1. LaYS2 (space group P4/mmm): r²SCAN Im ε_inter at ħω = 3 eV 1.7, Im ε_inter at ħω = 5 eV 3.8
2. YZr4Ir5 (space group P4/mmm): r²SCAN Im ε_inter at ħω = 0.5 eV 83, Im ε_inter at ħω = 0.75 eV 62, Im ε_inter at ħω = 1 eV 32, Im ε_inter at ħω = 1.25 eV 22, Im ε_inter at ħω = 1.5 eV 18, Im ε_inter at ħω = 2 eV 11
3. CaZrCu2 (space group P4/mmm): r²SCAN Im ε_inter at ħω = 3 eV 8.0, Im ε_inter at ħω = 5 eV 7.9
4. PrRe2 (space group P63/mmc): r²SCAN Im ε_inter at ħω = 0.5 eV 110, Im ε_inter at ħω = 0.75 eV 93, Im ε_inter at ħω = 1 eV 69, Im ε_inter at ħω = 1.25 eV 48, Im ε_inter at ħω = 1.5 eV 40, Im ε_inter at ħω = 2 eV 29
5. RhPd6Pt (space group P4/mmm): r²SCAN Im ε_inter at ħω = 3 eV 11, Im ε_inter at ħω = 5 eV 4.5
6. Pd2PtGa (space group P4/mbm): r²SCAN Im ε_inter at ħω = 0.5 eV 64, Im ε_inter at ħω = 0.75 eV 40, Im ε_inter at ħω = 1 eV 37, Im ε_inter at ħω = 1.25 eV 32, Im ε_inter at ħω = 1.5 eV 33, Im ε_inter at ħω = 2 eV 25
7. Ni7Ga (space group P-6m2): r²SCAN Im ε_inter at ħω = 3 eV 11, Im ε_inter at ħω = 5 eV 6.3
8. Mg5Ga6 (space group Cmmm): r²SCAN Im ε_inter at ħω = 3 eV 21, Im ε_inter at ħω = 5 eV 3.7
9. Sc6RuP2 (space group P-62m): r²SCAN Im ε_inter at ħω = 0.5 eV 50, Im ε_inter at ħω = 0.75 eV 43, Im ε_inter at ħω = 1 eV 26, Im ε_inter at ħω = 1.25 eV 26, Im ε_inter at ħω = 1.5 eV 25, Im ε_inter at ħω = 2 eV 11
10. Zr6Ru5Cu (space group Immm): r²SCAN Im ε_inter at ħω = 3 eV 19, Im ε_inter at ħω = 5 eV 14
11. MgHf (space group P4/nmm): r²SCAN Im ε_inter at ħω = 3 eV 15, Im ε_inter at ħω = 5 eV 4.9
12. BaCu3Zn2 (space group P6/mmm): r²SCAN Im ε_inter at ħω = 3 eV 9.0, Im ε_inter at ħω = 5 eV 4.0
13. CaCuZn4 (space group Pmma): r²SCAN Im ε_inter at ħω = 3 eV 10, Im ε_inter at ħω = 5 eV 3.4
14. MgIrPtGa (space group F-43m): r²SCAN Im ε_inter at ħω = 0.5 eV 49, Im ε_inter at ħω = 0.75 eV 33, Im ε_inter at ħω = 1 eV 27, Im ε_inter at ħω = 1.25 eV 25, Im ε_inter at ħω = 1.5 eV 21, Im ε_inter at ħω = 2 eV 16
15. Zr3PtCu2Al3 (space group P-62m): r²SCAN Im ε_inter at ħω = 3 eV 12, Im ε_inter at ħω = 5 eV 10
16. ordered LaGe0.5Si0.5 (space group Amm2): r²SCAN Im ε_inter at ħω = 0.5 eV 30, Im ε_inter at ħω = 0.75 eV 24, Im ε_inter at ħω = 1 eV 21, Im ε_inter at ħω = 1.25 eV 18, Im ε_inter at ħω = 1.5 eV 18, Im ε_inter at ħω = 2 eV 16